crystal, space group, theory, result
PtMg3, No. 185, r²SCAN, mean atoms-in-molecules (AIM) charge on Mg 1.48 e; mean atoms-in-molecules (AIM) charge on Pt -4.45 e
ZnAuCuMg3Y3, No. 174, r²SCAN, mean atoms-in-molecules (AIM) charge on Y 1.56 e; mean atoms-in-molecules (AIM) charge on Mg 1.26 e; mean atoms-in-molecules (AIM) charge on Cu -3.13 e; mean atoms-in-molecules (AIM) charge on Au -2.89 e; mean atoms-in-molecules (AIM) charge on Zn -2.44 e
AlAg3La, No. 107, r²SCAN, mean atoms-in-molecules (AIM) charge on La 1.55 e; mean atoms-in-molecules (AIM) charge on Ag -0.84 e; mean atoms-in-molecules (AIM) charge on Al 0.98 e
Ta4Ca3O12F2, No. 166, r²SCAN, mean atoms-in-molecules (AIM) charge on Ca 1.68 e; mean atoms-in-molecules (AIM) charge on Ta 3.07 e; mean atoms-in-molecules (AIM) charge on O -1.31 e; mean atoms-in-molecules (AIM) charge on F -0.83 e
AuCs6H5, No. 12, r²SCAN+rVV10, mean atoms-in-molecules (AIM) charge on Cs 0.76 e; mean atoms-in-molecules (AIM) charge on Au -0.79 e; mean atoms-in-molecules (AIM) charge on H -0.76 e
ZrMoB2, Amm2, r²SCAN, mean atoms-in-molecules (AIM) charge on Zr 1.57 e; mean atoms-in-molecules (AIM) charge on Mo 0.34 e; mean atoms-in-molecules (AIM) charge on B -0.96 e
Sn2MnSbTe5, No. 36, r²SCAN+rVV10, mean atoms-in-molecules (AIM) charge on Mn 0.89 e; mean atoms-in-molecules (AIM) charge on Sn 0.68 e; mean atoms-in-molecules (AIM) charge on Sb 0.57 e; mean atoms-in-molecules (AIM) charge on Te -0.56 e
C10H16B2Cl6P2, Cmc21, r²SCAN+rVV10, mean atoms-in-molecules (AIM) charge on C -0.44 e; mean atoms-in-molecules (AIM) charge on H 0.09 e; mean atoms-in-molecules (AIM) charge on B 1.75 e; mean atoms-in-molecules (AIM) charge on P 1.90 e; mean atoms-in-molecules (AIM) charge on Cl -0.72 e
Al3Pt4Sr2Ge, No. 115, r²SCAN, mean atoms-in-molecules (AIM) charge on Sr 1.42 e; mean atoms-in-molecules (AIM) charge on Pt -2.15 e; mean atoms-in-molecules (AIM) charge on Al 1.85 e; mean atoms-in-molecules (AIM) charge on Ge 0.21 e
hilgardite-type Eu2B5O9Cl, -, r²SCAN, mean atoms-in-molecules (AIM) charge on Eu 1.65 e; mean atoms-in-molecules (AIM) charge on B 2.43 e; mean atoms-in-molecules (AIM) charge on O -1.63 e; mean atoms-in-molecules (AIM) charge on Cl -0.81 e
TaGaCl6, No. 148, r²SCAN+rVV10, mean atoms-in-molecules (AIM) charge on Ga 0.82 e; mean atoms-in-molecules (AIM) charge on Ta 2.60 e; mean atoms-in-molecules (AIM) charge on Cl -0.57 e
Cr2NiRu, P4/mmm, r²SCAN, mean atoms-in-molecules (AIM) charge on Cr 0.66 e; mean atoms-in-molecules (AIM) charge on Ni -0.54 e; mean atoms-in-molecules (AIM) charge on Ru -0.79 e
PtY6As2Se3, No. 12, r²SCAN, mean atoms-in-molecules (AIM) charge on Y 1.79 e; mean atoms-in-molecules (AIM) charge on Pt -2.30 e; mean atoms-in-molecules (AIM) charge on As -1.93 e; mean atoms-in-molecules (AIM) charge on Se -1.52 e
Al13Au9La4, No. 187, r²SCAN, mean atoms-in-molecules (AIM) charge on La 1.56 e; mean atoms-in-molecules (AIM) charge on Au -2.95 e; mean atoms-in-molecules (AIM) charge on Al 1.56 e
PdNi6Mo, No. 123, r²SCAN, mean atoms-in-molecules (AIM) charge on Mo 0.82 e; mean atoms-in-molecules (AIM) charge on Ni -0.07 e; mean atoms-in-molecules (AIM) charge on Pd -0.41 e
AuCu2Pt, No. 65, r²SCAN, mean atoms-in-molecules (AIM) charge on Pt -0.48 e; mean atoms-in-molecules (AIM) charge on Cu 0.38 e; mean atoms-in-molecules (AIM) charge on Au -0.29 e
Ti2ZrSr3O9, No. 12, r²SCAN, mean atoms-in-molecules (AIM) charge on Sr 1.62 e; mean atoms-in-molecules (AIM) charge on Zr 2.62 e; mean atoms-in-molecules (AIM) charge on Ti 2.35 e; mean atoms-in-molecules (AIM) charge on O -1.35 e
ZrPu2K3Se6, No. 12, r²SCAN+rVV10, mean atoms-in-molecules (AIM) charge on K 0.79 e; mean atoms-in-molecules (AIM) charge on Pu 1.64 e; mean atoms-in-molecules (AIM) charge on Zr 1.98 e; mean atoms-in-molecules (AIM) charge on Se -1.27 e
TaNaO3, No. 63, r²SCAN, mean atoms-in-molecules (AIM) charge on Na 0.89 e; mean atoms-in-molecules (AIM) charge on Ta 3.06 e; mean atoms-in-molecules (AIM) charge on O -1.32 e
AlBa4P4, No. 137, r²SCAN+rVV10, mean atoms-in-molecules (AIM) charge on Ba 1.33 e; mean atoms-in-molecules (AIM) charge on Al 2.05 e; mean atoms-in-molecules (AIM) charge on P -1.85 e
PdSc3O, No. 140, r²SCAN, mean atoms-in-molecules (AIM) charge on Sc 1.47 e; mean atoms-in-molecules (AIM) charge on Pd -2.85 e; mean atoms-in-molecules (AIM) charge on O -1.55 e
Ca3ZrTa3N8, R-3m, r²SCAN, mean atoms-in-molecules (AIM) charge on Ca 1.43 e; mean atoms-in-molecules (AIM) charge on Zr 2.28 e; mean atoms-in-molecules (AIM) charge on Ta 2.50 e; mean atoms-in-molecules (AIM) charge on N -1.76 e
Ba2BiAs2, Cmmm, r²SCAN+rVV10, mean atoms-in-molecules (AIM) charge on Ba 1.27 e; mean atoms-in-molecules (AIM) charge on Bi -0.82 e; mean atoms-in-molecules (AIM) charge on As -0.85 e
Ga4Zn4Ag, No. 139, r²SCAN, mean atoms-in-molecules (AIM) charge on Ag -0.30 e; mean atoms-in-molecules (AIM) charge on Zn 0.11 e; mean atoms-in-molecules (AIM) charge on Ga -0.04 e
AuRhSe4, C2/m, r²SCAN, mean atoms-in-molecules (AIM) charge on Au 0.05 e; mean atoms-in-molecules (AIM) charge on Rh 0.32 e; mean atoms-in-molecules (AIM) charge on Se -0.09 e
Na2Cd2F7, Cmmm, r²SCAN, mean atoms-in-molecules (AIM) charge on Na 0.92 e; mean atoms-in-molecules (AIM) charge on Cd 1.57 e; mean atoms-in-molecules (AIM) charge on F -0.71 e
CrVAsO6, P42nm, r²SCAN+U, mean atoms-in-molecules (AIM) charge on Cr 1.94 e; mean atoms-in-molecules (AIM) charge on V 2.25 e; mean atoms-in-molecules (AIM) charge on As 2.90 e; mean atoms-in-molecules (AIM) charge on O -1.18 e
C10H12N2O3, No. 4, r²SCAN+rVV10, mean atoms-in-molecules (AIM) charge on C 0.37 e; mean atoms-in-molecules (AIM) charge on H 0.23 e; mean atoms-in-molecules (AIM) charge on O -1.27 e; mean atoms-in-molecules (AIM) charge on N -1.33 e
GaScAg2Se4, No. 82, r²SCAN+rVV10, mean atoms-in-molecules (AIM) charge on Ag 0.34 e; mean atoms-in-molecules (AIM) charge on Sc 1.76 e; mean atoms-in-molecules (AIM) charge on Ga 1.11 e; mean atoms-in-molecules (AIM) charge on Se -0.89 e
Ga4RhFeSc2, No. 38, r²SCAN, mean atoms-in-molecules (AIM) charge on Sc 1.56 e; mean atoms-in-molecules (AIM) charge on Fe -0.42 e; mean atoms-in-molecules (AIM) charge on Rh -1.27 e; mean atoms-in-molecules (AIM) charge on Ga -0.36 e
NiPS, No. 198, r²SCAN, mean atoms-in-molecules (AIM) charge on Ni 0.45 e; mean atoms-in-molecules (AIM) charge on P 0.22 e; mean atoms-in-molecules (AIM) charge on S -0.66 e
HfScLa2As4, No. 10, r²SCAN, mean atoms-in-molecules (AIM) charge on La 1.58 e; mean atoms-in-molecules (AIM) charge on Sc 1.67 e; mean atoms-in-molecules (AIM) charge on Hf 1.84 e; mean atoms-in-molecules (AIM) charge on As -1.67 e